Q: What does r2SCAN+rVV10 give for BaAg2SbTe4 in I222?
A: The formation energy from the elements is -0.50 eV atom⁻¹.

Q: What does DFT-r2SCAN give for cubic silicon diphosphate in Pa-3?
A: The formation energy from the elements is -2.47 eV atom⁻¹.